| Compound | Symmetry | Theory | Static permittivity | experiment |
|---|---|---|---|---|
| AlF₃ | P6/mmm | r²SCAN+rVV10 | 4.1 | AlF3 (R-3c): static permittivity = 6 |
| BaP₂O₅F₂ | C2 | r²SCAN | 7.6 | - |
| MoAgCsO₄ | I-4 | r²SCAN | 7.1 | - |
| NiNa₂F₆ | P321 | r²SCAN | 6.0 | - |
| AlGaRb₂F₆ | Fm-3m | r²SCAN | 14.3 | - |
| ilmenite NaSbO3 | R-3 | r²SCAN | 7.4 | - |
| β-Cu₄BaS₃ | - | r²SCAN | 21.4 | - |
| TcSeS | F-43m | r²SCAN | 17.7 | - |
| zircon-type YAsO4 | I41/amd | r²SCAN | 9.4 | - |
| Sc₂Se₃ | Immm | r²SCAN | 20.5 | - |
| Be₂MgAs₂ | P-3m1 | HSE06 | 17.9 | - |
| Mg₃BaS₄ | Pm | r²SCAN | 7.4 | - |
| Al₂ZnSiP₄ | Pc | r²SCAN+rVV10 | 10.2 | - |
| ZrCs₂O₃ | Cmcm | r²SCAN | 13.6 | - |
| nordenskiöldine (CaSnB₂O₆) | - | r²SCAN | 8.5 | - |
| Sn₂Ba₃O₇ | I4/mmm | r²SCAN | 17.2 | - |